At the r²SCAN level, DyCuS2 (dysprosium copper sulfide) in Pnma shows a Fröhlich electron-phonon coupling parameter for holes of 1.42, a polaron binding energy for holes of 47 meV, a h⁺ polaron eff. mass of 1.1 m0 and an average longitudinal optical (LO) phonon energy of 33 meV. At the r²SCAN level, La3CoWO6S3 in P63/m shows a Fröhlich electron-phonon coupling parameter for holes of 6.27 and an average longitudinal optical (LO) phonon energy of 46 meV.